First-principles data

* W on Hf's site near the interface of amorphous HfO2 on amorphous InGaZn4O7, 0.6 Å into the amorphous HfO2 from interface 1, at a site bonded to 5 O: HSE06 hybrid DFT (remark: one site in one model; shallow levels aren't counted) stable charge across the gap of amorphous InGaZn4O7 2 e